First-principles data

Crystal, Symmetry, Case, Functional, Remark, Result
LiNbO3-type MnTiO₃, -, at 4 GPa, PBE+U, -, magnetization M 0.00 Bohr magnetons per atom
RuFe₃C₄, No. 146, -2.25% biaxial strain in the (11-20) plane, AM05, doubtful: it includes the strain energy of another functional's geometry, strain-induced change in total energy 15.17 meV per atom